Computed values

- lithium lanthanum ruthenium oxide (LiLa2RuO6) (C2/m), ruthenium-site manganese, substitution level 1/4: GGA-PBEsol (remark: not the ground state) substitution energy -2.18 eV